[ωB97M-V/SMD//B3LYP-D4] Si-Si scission by H2O(l) (Si model cluster: SiH2(OH)-Si(SiH3)3), neat H₂O, direct path not via an adduct, 3 added explicit H₂O (remark: this method missed its lab check; the change with temperature is unreliable): Gibbs energy of activation at 80 °C taken as the largest increase from the reactants or any preceding minimum = 78.7 kJ mol⁻¹, log10 of the Eyring rate constant per bond (s⁻¹) in pure water at 80 °C = 1.2, Gibbs energy of activation at 160 °C taken as the largest increase from the reactants or any preceding minimum = 89.6 kJ mol⁻¹, log10 of the Eyring rate constant per bond (s⁻¹) in pure water at 160 °C = 2.2
[ωB97M-V/SMD//B3LYP-D4] the aqueous cleavage of the Si-C bond of SiF3-CH3 (a cluster model of a low-k organosilicate) by acid hydrolysis with H3O⁺, 6 further explicit waters, etchant at 1 mol/L, associative path (remark: this method missed its lab check; the change with temperature is unreliable; probably too high, as the hydronium must stay beside the bond): Gibbs energy of activation at 80 °C taken as the largest increase from the reactants or any preceding minimum = 168.0 kJ mol⁻¹, log10 of the pseudo-first-order Eyring rate constant per bond in s⁻¹ at 80 °C and 1 mol/L etchant = -12.0, Gibbs energy of activation at 160 °C taken as the largest increase from the reactants or any preceding minimum = 184.3 kJ mol⁻¹, log10 of the pseudo-first-order Eyring rate constant per bond in s⁻¹ at 160 °C and 1 mol/L etchant = -9.3
[ωB97M-V/SMD//B3LYP-D4] Ta–N bond cleavage in TaO(OH)2-NHTaO(OH)2 (a cluster model of an oxidized tantalum nitride surface) by HF in aqueous solution, 3 additional explicit H₂O, etchant at 1 mol L⁻¹, path starting with binding of the new group at the metal center (remark: this method missed its lab check; the change with temperature is unreliable; B3LYP-D4 and ωB97M-V disagree, so the saddle may be misplaced; a lower path may exist; the metal has fewer neighbors than in many solids, so may react far more easily than its film; the metal may hold too few waters; ωB97M-V's barriers on metals are below measured ones; forms with a further bridge, which can be much lower, were left out): Gibbs energy of activation at 80 °C taken as the largest increase from the reactants or any preceding minimum = 144.2 kJ mol⁻¹, log10 of the pseudo-first-order Eyring rate constant per bond in s⁻¹ at 80 °C and 1 mol/L etchant = -8.5
[ωB97M-V/SMD//B3LYP-D4] F⁻-induced scission of the Si-Br bond of the halogen-etched Si model cluster SiH(SiH3)2-Br in water, extra explicit waters: 3, etchant: 1 M, mechanism: associative (remark: this method missed its lab check; the change with temperature is unreliable; rough, as its top isn't a saddle): Gibbs energy of activation at 80 °C taken as the largest increase from the reactants or any preceding minimum = 42.6 kJ mol⁻¹, log10 of the pseudo-first-order Eyring rate constant per bond in s⁻¹ at 80 °C and 1 mol/L etchant = 6.6
[ωB97M-V/SMD//B3LYP-D4] GeHF2-SiH3 + CH3C(O)OOH reaction in water (Ge-Si bond oxidation, cluster model of SiGe), extra explicit H2O: 3, etchant: 1 mol/L, reaction type: multistep oxidation (remark: this method missed its lab check; the change with temperature is unreliable; ωB97M-V's barriers for Ge and SiGe are far above those from measured etch rates): Gibbs energy of activation at 80 °C taken as the largest increase from the reactants or any preceding minimum = 89.8 kJ mol⁻¹, log10 of the pseudo-first-order Eyring rate constant per bond in s⁻¹ at 80 °C and 1 mol/L etchant = -0.4
[ωB97M-V/SMD//B3LYP-D4] Si–Si scission by aqueous NH4⁺/HF2⁻ in SiH2(SiH3)-SiH3 (Si cluster model), associative reaction path, 1 M etchant as a preformed complex, 3 added explicit waters (remark: this method missed its lab check; the change with temperature is unreliable): Gibbs energy of activation at 80 °C taken as the largest increase from the reactants or any preceding minimum = 109.7 kJ mol⁻¹, log10(k_Eyring/s⁻¹) per bond at 80 °C with 1 mol/L pre-associated etchant = -3.4
[ωB97M-V/SMD//B3LYP-D4] Al–Sb bond cleavage in Al(OH)2(H2O)-SbH2 (a cluster model of AlSb) by HF in aqueous solution, 3 additional explicit H₂O, etchant at 1 mol L⁻¹, path starting with binding of the new group at the metal center (remark: this method missed its lab check; the change with temperature is unreliable; the metal has fewer neighbors than in many solids, so may react far more easily than its film; the metal may hold too few waters; ωB97M-V's barriers on metals are below measured ones): Gibbs energy of activation at 80 °C taken as the largest increase from the reactants or any preceding minimum = 31.9 kJ mol⁻¹, log10 of the pseudo-first-order Eyring rate constant per bond in s⁻¹ at 80 °C and 1 mol/L etchant = 8.2
[ωB97M-V/SMD//B3LYP-D4] aqueous cleavage of the Si-O bond of SiF2-O in the ring SiF2O(SiH2O)4 (a cluster model of SiO2) by acid hydrolysis with H3O⁺, extra explicit waters: 3, etchant: 1 M, mechanism: associative (remark: this method missed its lab check; the change with temperature is unreliable; probably too high, as the hydronium must stay beside the bond): Gibbs energy of activation at 80 °C taken as the largest increase from the reactants or any preceding minimum = 89.8 kJ mol⁻¹, log10 of the pseudo-first-order Eyring rate constant per bond in s⁻¹ at 80 °C and 1 mol/L etchant = -0.4, Gibbs energy of activation at 160 °C taken as the largest increase from the reactants or any preceding minimum = 107.1 kJ mol⁻¹, log10 of the pseudo-first-order Eyring rate constant per bond in s⁻¹ at 160 °C and 1 mol/L etchant = 0.0
[ωB97M-V/SMD//B3LYP-D4] the aqueous oxidation of the Ge-H bond of Ge(SiH3)2(OH)-H (a cluster model of SiGe) by HO2⁻, 3 further explicit waters, etchant at 1 mol/L, multistep oxidation (remark: this method missed its lab check; the change with temperature is unreliable; probably too high, as this functional overestimates saddles with a long O-O bond; ωB97M-V's barriers for Ge and SiGe are far above those from measured etch rates): Gibbs energy of activation at 80 °C taken as the largest increase from the reactants or any preceding minimum = 125.5 kJ mol⁻¹, log10 of the pseudo-first-order Eyring rate constant per bond in s⁻¹ at 80 °C and 1 mol/L etchant = -5.7
[ωB97M-V/SMD//B3LYP-D4] the aqueous cleavage of the Si-N bond of Si(OH)3-NHSiF3 (a cluster model of silicon nitride) by HF, 3 further explicit waters, etchant at 1 mol/L, associative path (remark: this method missed its lab check; the change with temperature is unreliable; ωB97M-V's Si-N barriers are far below those from measured etch rates): Gibbs energy of activation at 80 °C taken as the largest increase from the reactants or any preceding minimum = 68.1 kJ mol⁻¹, log10 of the pseudo-first-order Eyring rate constant per bond in s⁻¹ at 80 °C and 1 mol/L etchant = 2.8
[ωB97M-V/SMD//B3LYP-D4] HF-induced splitting of the Si–N bond in a water-solvated silicon nitride cluster (Si(NHSiH3)2(OH)-NHSiH3), extra explicit waters: 3, etchant: 1 M, mechanism: associative (remark: this method missed its lab check; the change with temperature is unreliable; ωB97M-V's Si-N barriers are far below those from measured etch rates): Gibbs energy of activation at 80 °C taken as the largest increase from the reactants or any preceding minimum = 55.4 kJ mol⁻¹, log10 of the pseudo-first-order Eyring rate constant per bond in s⁻¹ at 80 °C and 1 mol/L etchant = 4.7
[ωB97M-V/SMD//B3LYP-D4] aqueous cleavage of the Si-Si bond of SiH(OH)-SiH2 in the ring SiH(OH)(SiH2)4 (a cluster model of amorphous silicon) by F⁻, extra explicit waters: 3, etchant: 1 M, mechanism: associative (remark: this method missed its lab check; the change with temperature is unreliable): Gibbs energy of activation at 80 °C taken as the largest increase from the reactants or any preceding minimum = 47.9 kJ mol⁻¹, log10 of the pseudo-first-order Eyring rate constant per bond in s⁻¹ at 80 °C and 1 mol/L etchant = 5.8